DFT results

According to r²SCAN on r²SCAN+rVV10 geometries, a surface Rh atom (bonded to 9 Rh, and to Cl of the adsorbate; 0.1 Å above the adsorbate-free surface's top heavy atom) beside intact adsorbed SiMe3Cl on clean Rh(111) (1.01 nm⁻² coverage) (remark: at best metastable, as a reacted form is lower) has a Rh Bader charge (ground state) of 0.04 e and a Bader charge of Rh with the core hole (hole charge included) of -0.07 e.